compound	symmetry	case	theory	E_form [eV per atom]	expt.
rhombohedral Cr2 Ni1 O6 Re1	R-3	-	r2SCAN+U	-1.82	-
Rh2WO6	Pbcn	-	r2SCANh	-1.41	-
orthorhombic Fe5 Ni5 Si6	Amm2	-	PBEsol	-0.48	-
orthorhombic Fe1 Mn3 Ni1 Si5	P212121	-	r2SCAN	-0.34	-
orthorhombic Cu2 Ni1	Immm	-	r2SCAN	0.04	-
tetragonal As2 Ba1 Si2	P42mc	-	r2SCAN	-0.65	-
monoclinic Ca1 Ge4 In3	P2/c	-	r2SCAN	-0.18	-
tetragonal Al2 Be1 O7 Y2	P-421m	-	r2SCAN	-3.44	-
triclinic F2 Nb1 Se1	P-1	-	r2SCAN+rVV10	-2.40	-
hexagonal As1 Ti1	P63/mmc	NM calculation	r2SCAN	-1.06	-
orthorhombic Al1 C3 N5	Pmmn	-	r2SCAN+rVV10	-0.26	-
PrH3	Imm2	-	r2SCAN	-0.62	-
orthorhombic Cl2 F4 K2 Re1	Pnma	-	r2SCAN	-2.34	-
Fe2NiPdAl4	R-3m	-	r2SCAN+rVV10	-0.48	-
rhombohedral Ga2 S2 Th3	R-3m	-	r2SCAN	-1.45	-
triclinic As1 B1 F6	P-1	-	r2SCAN+rVV10	-2.64	-
Y2Cr3Sn5	Cmcm	-	r2SCAN	-0.36	-
RuWO4N	P42/ncm	-	r2SCAN+rVV10	-1.60	-
monoclinic Br4 Li1 Sb1	P2/m	-	r2SCAN+rVV10	-0.99	-
trigonal Hf3 Mg1 Mo1	P3	-	r2SCAN	-0.03	-
YAuRu2O6	P-3	-	r2SCAN	-1.63	-
orthorhombic In1 O4 Ru1	P21212	-	r2SCAN	-1.34	-
bixbyite-type Ti2O3	-	-	HSE06	-3.08	Ti2O3 (R-3c): formation enthalpy -1521.9 kJ/mol, or -3.1547 eV/atom
monoclinic C3 Ca4	C2/m	-	r2SCAN	-0.12	-